Calculated properties

amorphous Ga-Zn oxide (Ga:Zn = 1:5), Zn atom (neighbours O at 1.91, 1.94, 2.21 and 2.21 Å; nearest metal Zn at 2.81 Å; 2.09 Å from the defect) at an O vacancy (charge +1; the missing O was bonded to 4 Zn; nearest metals Zn at 2.0 Å, Zn at 2.0 Å, Zn at 2.1 Å, Zn at 2.2 Å and Zn at 2.8 Å)
functional: r²SCAN
remark: not checked against measurements; a learned potential made the glass; it may ionize in a larger cell; the isotropic part lacks core polarization; this form is never the stable one in HSE06
⁶⁷Zn isotropic hf coupling: 100 MHz
⁶⁷Zn hyperfine principal value (smallest in magnitude): 93.0 MHz
intermediate-magnitude principal component of the zinc-67 hyperfine interaction: 98.0 MHz
principal ⁶⁷Zn HFCC (largest in magnitude): 108 MHz